DFT results

[LAK on r²SCAN geometries] non-crystalline In–Ga–Zn oxide with [In]:[Ga]:[Zn] = 2:1:1, In atom (bonded to 5 O at 2.09 to 2.17 Å), melt-quench model no. 1, without defects (remark: such values missed their lab check, which had only other elements; a learned potential made the glass): C_Q(¹¹⁵In) = 355 MHz
[LAK on r²SCAN geometries] low-density non-crystalline InGaZnO4 (mass density 5.53 g/cm³), In atom (bonded to 6 O at 2.06 to 2.42 Å), melt-quench model no. 7, without defects (remark: such values missed their lab check, which had only other elements; a learned potential made the glass): C_Q(¹¹⁵In) = -226 MHz
[LAK on r²SCAN geometries] amorphous form of In2O3, In atom (bonded to 5 O; 3.54 Å from the defect) at interstitial H (charge -1; as a hydroxyl; nearest metals In at 2.6 Å, In at 2.7 Å, In at 3.0 Å, In at 3.1 Å and In at 3.2 Å) (remark: such values missed their lab check, which had only other elements; a learned potential made the glass; it may ionize in a larger cell; metals trap two of the electrons, and in HSE06 such forms are almost never as stable as charge +1; includes a lasting rearrangement of the glass): C_Q(¹¹⁵In) = 121 MHz
[r²SCAN with semicore states] amorphous In-Ga-Zn oxide (In:Ga:Zn = 5:1:3), In atom (bonded to 6 O at 2.09 to 2.47 Å), defect-free, quenched sample 2 (remark: such values missed their lab check, which had only other elements; a learned potential made the glass): C_Q(¹¹⁵In) = -185 MHz